DFT results

HTeO₃ (space group Pna2₁, orthorhombic)
functional: HSE06
calculated layer band gap: 4.17 eV

AuTe₂Cl (space group Cmcm, orthorhombic)
functional: r2SCAN+rVV10
calculated layer band gap: 0.00 eV

GeIr₂Se₅ (space group P2/m, monoclinic)
functional: HSE06
calculated layer band gap: 1.68 eV

TaO₂At (space group Cmcm, orthorhombic)
functional: r2SCAN+rVV10
calculated layer band gap: 0.43 eV
calculated layer least direct gap: 0.92 eV
calculated layer band gap with spin-orbit coupling: 0.51 eV

CuAs₂Se (space group P3m1, trigonal)
functional: r2SCAN+rVV10
calculated layer band gap: 0.00 eV

Tl(IO3)3 (space group R-3)
functional: r2SCAN+rVV10
calculated layer band gap: 3.05 eV
calculated layer least direct gap: 3.14 eV
calculated layer band gap with spin-orbit coupling: 3.04 eV

CrZrTe₄ (space group P2/m, monoclinic)
functional: r2SCAN+rVV10
calculated layer band gap: 0.00 eV

C₇H₄BClF₃KO (space group P2₁/c, monoclinic)
functional: HSE06
calculated layer band gap: 4.22 eV

PdTeBrCl (space group P1̄, triclinic)
functional: HSE06
calculated layer band gap: 1.87 eV

Ca₄GaN (space group Cmcm, orthorhombic)
functional: r2SCAN+rVV10
calculated layer band gap: 0.00 eV

BaSe₂F₁₀ (space group C2/c, monoclinic)
functional: HSE06
calculated layer band gap: 6.66 eV

strontium dithionate (space group R3, rhombohedral)
functional: HSE06
calculated layer band gap: 7.28 eV

Th(SO₄)(TeO₃) (space group P2₁/c, monoclinic)
functional: HSE06
calculated layer band gap: 5.49 eV

palladium diselenide (space group R3̄m, rhombohedral)
functional: r2SCAN+rVV10
calculated layer band gap: 0.80 eV
calculated layer least direct gap: 1.21 eV

MnS2 (space group P-3m1)
functional: HSE06
calculated layer band gap: 0.96 eV

antimony trisulfide (space group P2₁/c, monoclinic)
functional: HSE06
calculated layer band gap: 2.68 eV

CrSb₂F₁₂ (space group P1̄, triclinic)
functional: HSE06
calculated layer band gap: 2.94 eV

SnSeS (space group P3m1, trigonal)
functional: HSE06
calculated layer band gap: 1.73 eV

MgIn₂Se₂S₂ (space group R3̄m, rhombohedral)
functional: HSE06
calculated layer band gap: 2.49 eV

SrAs₂O₄ (space group C2/m, monoclinic)
functional: HSE06
calculated layer band gap: 5.06 eV

Zr₂TiS₆ (space group C2/m, monoclinic)
functional: HSE06
calculated layer band gap: 1.51 eV

LaFeP (space group P4/nmm)
functional: r2SCAN+rVV10
calculated layer band gap: 0.00 eV

C₁₄H₂₀Co₃N₂₂O₁₀ (space group P1̄, triclinic)
functional: HSE06
calculated layer band gap: 3.80 eV

BaV₂F₁₂ (space group C2, monoclinic)
functional: HSE06
calculated layer band gap: 5.00 eV